Calculated properties

Compound, Case, Method, Remark, E(+/0) - E_VBM [eV], Pressure coefficient of the (+1/0) charge transition level with respect to the valence band edge [meV/GPa], Pressure derivative of the (+1/0) level depth below the conduction-band minimum [meV/GPa]
wurtzite gallium mononitride, "Li substitutional on Ga complexed with an O substitutional on N, lowest formation energy configuration for each q", HSEsol, not checked against measurements, 0.13, -8, 44